Simulation summary

We ran transition-state theory on r²SCAN+rVV10 on the reaction OH* + BuPO3H2 → O2P(OH)Bu* + H2O (BuPO3H2 = butylphosphonic acid) on amorphous Ta2O5 with 4.7 OH per nm² (1.27 nm² cell, gas at 10 Pa) (remark: this method missed its lab check on sticking probabilities; a higher saddle may lie on the way; a lower path may exist; one patch of a glass that a learned potential made; the slab has a lower form; with estimated vibrations) and found that its log10(net TOF / s⁻¹) at 150 °C, without competing reactions is 1.1, its log10(net TOF / s⁻¹) at 250 °C, without competing reactions is 3.9, its log10(net TOF / s⁻¹) at 350 °C, without competing reactions is 4.2 and its log10(net TOF / s⁻¹) at 450 °C, without competing reactions is 4.2. We ran LAK on r²SCAN geometries on an O atom (neighbours Ga at 1.84 Å (which has 5 O), Ga at 1.84 Å (3 O), Zn at 2.00 Å (4 O); 2.93 Å from the defect) at an O vacancy (charge +1; the missing O was bonded to 2 Ga and 1 Zn; nearest metals Ga at 1.4 Å, Ga at 1.8 Å, Zn at 2.6 Å, Ga at 3.5 Å and Zn at 3.6 Å) in amorphous oxide of Ga and Zn in the atomic ratio 2:1 (remark: a learned potential made the glass; this form is never the stable one in HSE06) and found that its atomic s spin population ρs in the PAW sphere is 0.007 electrons and its p-orbital spin population in the atom's PAW sphere is 0.052 electrons. When gaseous Ir(NH2) (name: amidoiridium) is calculated with ωB97M-V without VV10//ωB97X-D3(BJ) (remark: not checked against measurements), the mean static electronic polarisability is 8.54 Å³. We ran r²SCAN+rVV10 on tricarbonyl(trimethylenemethane)ruthenium adsorbed on a full inhibitor layer of 3-hexyne (bound by hexyne → C6H9* + ½ H2; 3.3 per nm²) on bare Mo(110) surface (simulation cell cross-section 1.54 nm²) and found that its minimum C(molecule)–H(inhibitor) distance is 2.73 Å, its height of the precursor Ru atom above the topmost heavy atom of the undisturbed layer is 3.2 Å and its Q_Bader(adsorbate) is -0.01 e. We ran HSE06 on As replacing O in monoclinic HfO2 (charge +2, spin 1/2, on the O site with 3 Hf at a mean 2.08 Å, about C1 symmetry, nucleus: O with 3 Hf at 2.03 to 2.14 Å, 2.67 Å from the atom with the most spin) (remark: this charge is never the stable one) and found that its ¹⁷O hyperfine coupling (Axx + Ayy + Azz)/3 is -15.0 MHz, its axial component of the ¹⁷O hyperfine tensor, (A∥ − A_iso)/2 is -6.41 MHz, its ¹⁷O quadrupole coupling constant is -0.87 MHz, its EFG asymmetry (Vxx − Vyy)/Vzz is 0.58, its local spin population from Voronoi analysis is 0.041 electrons and its s contribution to the site's PAW-sphere spin magnetisation is 0.002 electrons. When an O atom (bonded to 2 Si at 1.60 to 1.64 Å with an angle of 143°; 3.0 Å from the defect's centre; 1.7 Å into the amorphous SiO2 from the interface at the C face (000-1) of 4H-SiC) at interstitial H (charge +1; at the interface at the C face (000-1) of 4H-SiC) in a stack of 4H-SiC slab with SiO2-covered polar surfaces is calculated with PBEsol ΔSCF on HSE06 geometries (remark: atoms' shifts narrowly missed their lab check; one small model of the interface), the oxygen 1s binding energy minus its average over the interior of the amorphous SiO2 lacking the defect is 0.40 eV, the O 1s initial-state shift with respect to the average binding energy in the interior of the amorphous SiO2 without the defect is 1.00 eV and the screening contribution to the O 1s binding-energy shift with respect to the average inside the a-SiO2 without the defect is -0.60 eV. We ran r²SCAN ΔSCF on r²SCAN+rVV10 geometries on a surface N atom (bonded to H and Si, and to Ga of the adsorbate; accepting an H bond from N, donating an H bond to N; level with the adsorbate-free surface's top heavy atom) beside the adsorbed product of the step N-H* + GaMe3 → N-GaMe2* + CH4 on NH2/NH-terminated β-Si3N4(0001) with 6.0 NH2 nm⁻² and 6.0 NH nm⁻² (at a coverage of 0.67/nm²) (remark: its lab check passed, but had no case like this; the product may have lower forms) and found that its EB(N 1s) (adsorbate-free surface E_vac = 0, calibrated to one experimental line) is 400.96 eV, its N 1s chemical shift referenced to the substrate's own N 1s line is 0.54 eV, its N 1s CLS in the initial-state approximation, relative to the substrate peak is 0.45 eV and its N 1s final-state shift vs. the substrate line is 0.09 eV. When bulk SnO2 (P42/mnm) in which H substitutes for 3.12 mol% of the O (dopant density 1.7×10²¹ cm⁻³) (without spin-orbit coupling, periodic arrangement of neutral dopant atoms, undoped bulk r2SCAN cell dimensions) is calculated with r2SCAN (remark: the same calculation in HSE06 missed its lab check), the theoretical energy gap change of the dopant-free host with an equal number of excess electrons in a homogeneous neutralizing background is -0.012 eV, the shift of the absorption edge to higher energy in the dopant-free host with the same number of extra electrons in jellium is 1.813 eV, the m*_opt (undoped host + jellium, same electron concentration) is 0.453 m_e and the unscreened Drude plasma energy with the dopants replaced by jellium at the same free-electron density is 2.29 eV. We ran transition-state theory on optB88-vdW//r²SCAN+rVV10 on the reaction MoO2Cl2 → MoO2Cl* + Cl* at a full inhibitor layer of acetylacetone (enol) (bound by Hacac → C5H7O2* + ½ H2; 2.7 per nm²) on bare Cu(111) (1.48 nm² cell, gas at 10 Pa) (remark: not checked against measurements; from a constrained structure, not a true saddle; the adsorbed precursor is ionized, so this holds only at about one per cell; the inhibitors move aside, over an unknown barrier; the top may be a constrained point on the way into the layer; with estimated vibrations) and found that its Arrhenius Ea of the reaction from the adsorbed state at 400 °C is 0.16 eV, its log10 of the first-order rate constant for reaction of the adsorbed species, in s⁻¹, at 400 °C is 11.0 and its log10 of the forward rate per site in s⁻¹ at 400 °C, ignoring the reverse reaction is 3.0. We ran r2SCAN on Bi migration by the vacancy mechanism in 4H-SiC (P63mc) (path: the lowest for long-range travel within one plane, on Si's site, paired with a vacancy of Si, charge +1) (remark: a rival form or path lies close; the supercell may bias an open shell's anisotropy; not checked against measurements) and found that its dE_m/dε for in-plane biaxial strain, (001) plane (ε > 0 in tension) is -337 meV/%, its smallest signed change in migration barrier per unit tensile strain over all orientations, uniaxial stress along [100] is -203 meV/% and its highest change in migration barrier per unit tensile strain over all orientations, uniaxial stress along [100] is -30 meV/%. When a Ga atom (neighbours O at 1.82, 1.82 and 1.91 Å; H at 1.54 Å; nearest metal In at 3.01 Å; 1.54 Å from the defect) at interstitial H (charge -1; as H on metal; nearest metals Ga at 1.5 Å, Ga at 2.5 Å, In at 2.6 Å, In at 3.0 Å and In at 3.1 Å) in amorphous mixed oxide of indium, gallium and zinc in the atomic proportions 2:2:1 is calculated with HSE06 on r²SCAN geometries (remark: such values missed their lab check; a learned potential made the glass; usually not the lowest form at this charge; includes a lasting rearrangement of the glass), the quadrupole interaction constant C_Q of the ⁷¹Ga nucleus is 27.4 MHz and the electric-field-gradient (EFG) asymmetry η is 0.79. We ran transition-state theory with Eckart tunneling on PBE0-D3(BJ)//ωB97X-D3(BJ) on the Al(CH2)(CH3)2 + H2O abstraction channel of the gas-phase Al(CH3)3 + OH reaction (remark: in ωB97M-V at 300 °C it's limited by collisions, so only an upper bound; overstated, as the saddle lies below the reactants; the pair may be trapped as a complex) and found that its log10 of the high-pressure-limit rate constant (cm³ molecule⁻¹ s⁻¹) at 100 °C is -9.2, its log10 of the high-pressure-limit rate constant (cm³ molecule⁻¹ s⁻¹) at 200 °C is -9.2, its log10 of the high-pressure-limit rate constant (cm³ molecule⁻¹ s⁻¹) at 300 °C is -9.1 and its log10 of the high-pressure-limit rate constant (cm³ molecule⁻¹ s⁻¹) at 400 °C is -9.1. When CH2OH* → CH2* + OH* on Al-terminated RuAl(100) is calculated with r²SCAN+rVV10//rev-vdW-DF2 (remark: the same calculation in rev-vdW-DF2 missed its lab check), the barrier height from the adsorbed reactant to the transition state is 0.65 eV. We ran RPBE on Cl at the Σ5 (310)[001] symmetric tilt grain boundary in fcc Rh (one solute atom per 0.91 nm²) (remark: only its sign in r2SCAN was checked against measurements) and found that its effect of solute on work of separation, per solute atom, Rice-Wang (positive = cohesion-enhancing, negative = embrittling), ground-state solute site on either fracture surface is -3.70 eV. We ran binary-encounter-Bethe (BEB) theory on Hartree-Fock orbitals with an ωB97M-V threshold on gaseous TiCp(OH)3 (name: (cyclopentadienyl)trihydroxotitanium) (remark: not checked against measurements; Hartree-Fock's electronic state may differ from DFT's) and found that its electron-impact ionization rate constant (Maxwellian EEDF, Te = 2 eV) is 4.1e-16 m³/s, its electron-impact ionization rate constant (Maxwellian EEDF, Te = 3 eV) is 3.1e-15 m³/s, its electron-impact ionization rate constant (Maxwellian EEDF, Te = 5 eV) is 2.1e-14 m³/s and its electron-impact ionization rate constant (Maxwellian EEDF, Te = 10 eV) is 1.1e-13 m³/s. We ran PBEsol on bcc W Σ9(114)[1-10] STGB (interstitial P at the boundary) (one P atom per 0.21 nm² of GB area, tension normal to the GB at 0 K, lateral lattice parameters fixed, 34-site bicrystal, minimum width 4.5 Å, GB spacing 13 Å) (remark: not checked against measurements) and found that its ideal tensile strength change vs. pristine GB is -16.5 %. When gaseous RhH(CO) (name: carbonylhydridorhodium) is calculated with ωB97M-V//ωB97X-D3(BJ), the ΔE_relax (cation, neutral geometry → cation geometry) is -0.16 eV and the energy change on structural relaxation of the anion after vertical electron attachment is -0.75 eV. We ran HSE06 on r²SCAN geometries on a Zn atom (bonded to 5 O; 3.40 Å from the defect) at an O vacancy holding two H (charge 0; as two H on metals; the missing O was bonded to 2 In and 1 Ga; nearest metals In at 1.8 Å, Ga at 2.1 Å, In at 2.4 Å, Ga at 3.1 Å and Zn at 3.4 Å) in amorphous mixed oxide of indium, gallium and zinc in the atomic proportions 3:1:2 (remark: such values missed their lab check; a learned potential made the glass; includes a lasting rearrangement of the glass) and found that its ⁶⁷Zn NQCC (C_Q) is 18.6 MHz. We ran scalar-relativistic r²SCAN on an isolated F⁰–Tl⁰ atom pair (head-on impact, CM-frame energies, lowest electronic state obtained) (remark: not checked against measurements; lacks spin-orbit coupling, which matters here) and found that its r_min at 1 eV is 1.542 Å, its r_min at 3 eV is 1.494 Å, its r_min at 10 eV is 1.379 Å, its r_min at 30 eV is 1.210 Å and its r_min at 100 eV is 0.967 Å. We ran RPBE-D3//r²SCAN+rVV10 on ZnEt2 adsorbed on amorphous Al2O3 with 7.2 OH per nm² (molecular adsorbate, areal density 0.45 nm⁻²) (remark: not checked against measurements; one small patch, and a learned potential made the glass; the surface is metastable, as it has a lower form; at best metastable, as a reacted form is lower in r2SCAN+rVV10) and found that its adsorption energy E_ads (negative = exothermic) is -0.97 eV. When Ti on Ta's site in Ta3N5 (Cmcm) (on the 4c site with 6 N neighbours at a mean 2.08 Å) is calculated with r2SCAN, the Bader charge of the Ti atom in charge state +3 is 2.07 e and the Bader charge of the Ti atom in charge state -1 is 2.15 e. When polar orthorhombic ZrO2 (space group Pca2₁) ((111) layer biaxially strained by +1%) is calculated with r²SCAN+rVV10 (remark: not checked against measurements), the theoretical bandgap energy is 4.38 eV. We ran r²SCAN-D4//ωB97X-D3(BJ) on the gas-phase dissociative ionization e⁻ + MoCl2Br → MoClBr + Cl⁺ + 2 e⁻ (remark: not checked against measurements) and found that its 0 K thermochemical threshold energy is 17.06 eV. When randomly placed Al vacancies in IrAl (Pm-3m) (6.1 per 100 lattice sites, or 12% of the Al sites) is calculated with r²SCAN on PBEsol geometries, the density of states at the Fermi level is 0.22 states/(eV atom).